SSeW [No. 8], 2D form, thickness 1 layer | GGA-PBE | ionisation energy 5.29 eV
BaO6PbSn2(100) [No. 121], 8.8 Å thick | GGA-PBEsol | ionisation energy 5.80 eV
ditantalum pentoxide (Ta2O5) [No. 65], (010)-oriented surface, 19.5 Å thick | GGA-PBEsol | ionisation energy 5.64 eV
MoW3Se8, sheet | DFT-LDA | ionisation energy 5.41 eV
GeO4Si(010) [No. 65], 15.3 Å thick | PBEsol+D3(BJ) | ionisation energy 7.70 eV
SnPbPt2S3Se5, sheet | GGA-PBE (remark: doubtful) | ionisation energy 5.74 eV
Hf2S6Ti [No. 12], 2D form, layer count 2 | DFT-LDA | ionisation energy 6.28 eV
germanium(IV) selenide (GeSe2) [No. 122], (110)-oriented surface, 12.8 Å thick | DFT-LDA | ionisation energy 6.30 eV